First-principles data

crystal & symmetry & method & result \\
\hline
rhombohedral W$_{2}$TiB$_{6}$ & R$\bar{3}$m & DFT-r2SCAN & V/N 8.9 Å³ per atom \\
trigonal GaInTeO$_{6}$ & P321 & r2SCAN+rVV10 & shear modulus G 78 GPa; Young's modulus 206 GPa \\
LiTaO$_{3}$(11$\bar{2}$0) (lithium niobate type)/Ta(110) interface & - & r2SCAN+rVV10 with HSE06 band edges & n-type barrier height 1.18 eV \\
tetragonal AlFeNaKO$_{4}$ & P4$_{1}$ & r2SCAN+U & theoretical direct gap E$_{g}$^dir 3.66 eV \\